DFT results

hexagonal hafnium tungsten nitride HfWN2 [P63/mmc, #194] was studied in DFT (r2SCAN), where its net magnetic moment equals 0.00 μB/atom. Within DFT (PBE), orthorhombic ordered Na2.5Li0.5As [Pmmn, #59] is found to have a net magnetic moment of 0.00 μB/atom. Within DFT (r2SCAN), hexagonal NaV3C2O2 [P63/mmc, #194] is found to have a net magnetic moment of 0.00 μB/atom. monoclinic NaMnB2O5 [C2/c, #15] was studied in r2SCAN+U, where its net magnetic moment equals 0.44 μB/atom. ZrMoPd6 [P4/mmm] was studied in DFT (r2SCAN), where its net magnetic moment equals 0.00 μB/atom. Within DFT (PBE), Th3P4-type La3Te4 is found to have a net magnetic moment of 0.00 μB/atom. Within DFT (r2SCAN), LaPdP [P-6m2] is found to have a net magnetic moment of 0.00 μB/atom. Within DFT (PBEsol), tetragonal thallium cobalt telluride TlCo2Te2 [I4/mmm, #139] is found to have a net magnetic moment of 0.00 μB/atom.